Computed values

unsupported (101) slab of rutile TiO2 (space group P42/mnm) containing 6 cation layers, under -2% biaxial strain, clean surfaces
functional: r²SCAN+rVV10
remark: not checked against measurements
in-plane stress along the 4.49 Å cell edge in the bulk crystal at the same strain (tensile positive): -7.57 GPa
bulk in-plane stress normal to the 4.49 Å cell axis at the film's strain (negative if compressive): -9.75 GPa
unsigned in-plane shear stress of the strain-matched bulk in the direction of the 4.49 Å cell edge: 0.08 GPa
surface stress along the 4.49 Å cell edge (tensile positive): 1.10 N/m
surface stress f⊥ (perpendicular to the 4.49 Å cell edge, positive for tension): 0.99 N/m
magnitude of the surface shear stress along the 4.49 Å cell edge: 0.05 N/m